We ran PBEsol on a film, in (100) orientation, of Pd2Zn5 (approximately 13 Å thick, with Mg on the outermost Zn sites) and found that its mean distance to the nearest neighbour is 2.586 Å, its height between the outermost atoms is 12.84 Å and its distance from a replaced site to the nearest atom of the rest of the film is 2.628 Å.

We ran HSE06 on a (010)-oriented orthorhombic CsTlCu2Cl4 surface (#23) (slab thickness = 11.9 Å) and found that its mean distance to the nearest neighbour is 2.421 Å, its distance between the film's outermost nuclei is 10.53 Å and its shortest distance between two atoms is 2.109 Å.

We ran r²SCAN on a (11-20)-oriented trigonal Ba2YS3 surface (#164) (slab thickness = 12.5 Å) and found that its mean distance to the nearest neighbour is 2.902 Å, its distance between the film's outermost nuclei is 10.98 Å and its shortest distance between two atoms is 2.624 Å.

We ran r²SCAN on a (10-10)-oriented hexagonal ScCuIn surface (#189) (slab thickness = 6.3 Å) and found that its mean distance to the nearest neighbour is 2.719 Å, its distance between the film's outermost nuclei is 4.878 Å and its shortest distance between two atoms is 2.644 Å.

We ran r²SCAN on a (11-20)-oriented trigonal Y3Sb2Se surface (#164) (slab thickness = 4.2 Å) and found that its mean distance to the nearest neighbour is 2.848 Å, its distance between the film's outermost nuclei is 2.799 Å and its shortest distance between two atoms is 2.749 Å.

We ran HSE06 on a (010)-oriented monoclinic Ga2AlBAs4 surface (#8) (slab thickness = 3.8 Å) and found that its mean distance to the nearest neighbour is 2.204 Å, its distance between the film's outermost nuclei is 3.063 Å and its shortest distance between two atoms is 1.981 Å.

We ran r²SCAN on a (10-10)-oriented rhombohedral Mg4Pt2PdAu surface (#166) (slab thickness = 3.9 Å) and found that its mean distance to the nearest neighbour is 2.598 Å, its distance between the film's outermost nuclei is 3.027 Å and its shortest distance between two atoms is 2.522 Å.

We ran r²SCAN on a (001)-oriented monoclinic Mg2Au9 surface (#12) (slab thickness = 6.2 Å) and found that its mean distance to the nearest neighbour is 2.767 Å, its distance between the film's outermost nuclei is 5.343 Å and its shortest distance between two atoms is 2.733 Å.

We ran r²SCAN on a (010)-oriented monoclinic AuNi3Sn3 surface (#8) (slab thickness = 4.0 Å) and found that its mean distance to the nearest neighbour is 2.490 Å, its distance between the film's outermost nuclei is 2.943 Å and its shortest distance between two atoms is 2.436 Å.

We ran r²SCAN on a (11-20)-oriented rhombohedral KTiS2 surface (#160) (slab thickness = 5.3 Å) and found that its mean distance to the nearest neighbour is 2.554 Å, its distance between the film's outermost nuclei is 4.793 Å and its shortest distance between two atoms is 2.323 Å.

We ran r²SCAN on the (10-10) surface of Mg3La3PdAu2 (P-62m) (6.7 Å film) and found that its mean distance to the nearest neighbour is 2.900 Å, its distance between the film's outermost nuclei is 5.253 Å and its shortest distance between two atoms is 2.658 Å.

We ran r²SCAN on a (11-20)-oriented trigonal Pd2CuIn surface (#156) (slab thickness = 8.7 Å) and found that its mean distance to the nearest neighbour is 2.517 Å, its distance between the film's outermost nuclei is 9.412 Å and its shortest distance between two atoms is 2.347 Å.

When a (100)-oriented orthorhombic Y3Pt surface (#62) (slab thickness = 10.5 Å) is calculated with r²SCAN, the mean distance to the nearest neighbour is 2.811 Å, the distance between the film's outermost nuclei is 9.074 Å and the shortest distance between two atoms is 2.712 Å.

We ran r²SCAN on a (11-20)-oriented rhombohedral Sc2Pd3Sn2 surface (#160) (slab thickness = 9.1 Å) and found that its mean distance to the nearest neighbour is 2.704 Å, its distance between the film's outermost nuclei is 7.109 Å and its shortest distance between two atoms is 2.613 Å.

We ran r²SCAN on a (100)-oriented monoclinic PtPd8Zn2 surface (#12) (slab thickness = 13.4 Å) and found that its mean distance to the nearest neighbour is 2.686 Å, its distance between the film's outermost nuclei is 12.67 Å and its shortest distance between two atoms is 2.616 Å.

When a (010)-oriented orthorhombic SrPtIn surface (#62) (slab thickness = 9.1 Å) is calculated with r²SCAN, the mean distance to the nearest neighbour is 2.848 Å, the distance between the film's outermost nuclei is 6.954 Å and the shortest distance between two atoms is 2.710 Å.